Compound & System & Functional & Remark & Result \\
\hline
amorphous In-Ga-Zn oxide (In:Ga:Zn = 4:1:1) & In atom (with a share of the trapped electrons; neighbours O at 2.07, 2.21, 2.21, 2.38 and 2.42 Å; nearest metal Ga at 2.86 Å; 1.81 Å from the defect) at an O vacancy holding one H (charge -1; as H on metal; the missing O was bonded to 4 In; nearest metals Ga at 1.7 Å, In at 1.7 Å, In at 1.8 Å, In at 3.2 Å and Zn at 3.6 Å) & r2SCAN & a learned potential made the glass; it may ionize in a larger cell; metals trap two of the electrons, and in HSE06 such forms are almost never as stable as charge +1 & s-electron gain inside the atomic sphere vs. the same atom with no defect 0.06 \\
second transition state in the aqueous cleavage of the Si-O bond of Si(CH2Cl)(OH)2-OSiH3 (a cluster model of a low-k film or a silane's monolayer) by F⁻ & 3 further explicit waters, etchant at 1 mol/L, associative path; at this point: Si-O breaks & B3LYP-D4/C-PCM & - & Si-O bond distance (bond to the leaving group) 2.365 angstrom; imaginary frequency (absolute value) 136 cm⁻¹ \\
reaction Ni(PF3)4(gas) + 2/3 Si3H8(gas) ⟶ NiSi2(solid) + 4 PF3(gas) + 8/3 H2(gas) & - & RPBE//rev-vdW-DF2 & this method missed its lab check, putting depositions too far uphill & ΔE_rxn (electronic) 0.36 eV; free energy change of the reaction at 200 °C, 1 bar of each gas -3.12 eV; free energy change of the reaction at 300 °C, 1 bar of each gas -3.76 eV; free energy change of the reaction at 400 °C, 1 bar of each gas -4.40 eV \\
Sr-site-substituted SrTiO3 in the perovskite structure (1 Cd per 8 f.u.) & stress-free, space group P-4m2, pseudocubic axes a ≤ b ≤ c & LDA & the same calculation in PBEsol on the r2SCAN+rVV10 structure missed its lab check & electronic contribution to the permittivity along a 6.43; high-frequency dielectric constant along b 6.43; cc component of the high-frequency dielectric tensor ε∞ 6.59 \\
gas-phase dissociative electron attachment e⁻ + HfMe4 → HfMe3 + CH3⁻ & - & PBE0-D3(BJ)//ωB97X-D3(BJ) & not checked against measurements & thermochemical onset at 0 K 3.50 eV \\
the reaction Ti(CH3CH(CH2)CH3)(CH3)Cl2* → Ti(CH3C(CH2)CH3)(CH3)Cl2* + H* on Al-terminated Al3Ti(110) & - & harmonic transition-state theory on RPBE//rev-vdW-DF2 & further bonds break past the saddle & log10 k_fwd (s⁻¹) at 200 °C 4.3; log10 k_fwd (s⁻¹) at 300 °C 5.9; log10 k_fwd (s⁻¹) at 400 °C 7.0; log10(k_rev/s⁻¹) at 300 °C, per site at unit coverages 11.5 \\
FSG dielectric (SiOF) with [F] = 7 at.% (Si36F8O68) & reaction Si-F + NH3 → Si-NH2 + HF of one molecule with one Si-F bond, at one 1.58 Å bond picked for a low transition state, with the attacked Si bonded to F at 1.58, O at 1.60, O at 1.61 and O at 1.62 Å, and the leaving F to Si at 1.58 Å, the 2nd of 2 such, with the molecule beside it, before it reacts & r2SCAN+rVV10 & the glass is a bond-switching model & Si–F distance (attacked atom to leaving atom) 1.62 angstrom; distance from the molecule-derived N to the attacked Si site 2.02 angstrom; N(molecule)–H(transferred) distance 1.02 angstrom; distance between the leaving F and the transferred H 2.64 angstrom \\
short-circuited SrRuO3/PbTiO3/SrRuO3 (001) capacitor with a tetragonal P4mm film and SrO-terminated electrodes & 17 cation planes thick, ending in TiO2, cubic perovskite SrRuO3 strained to fit the film, abrupt single-domain model, with Al in place of all the outermost cations at its top interface, polarized toward the top interface & PBEsol on r2SCAN+rVV10 geometries & not checked against measurements; carriers spilled into the film in r2SCAN+rVV10, so barriers and fields reflect a pinned band edge, not the interface & Ez in the film (+z along the out-of-plane polarization) -2.9 MV/cm \\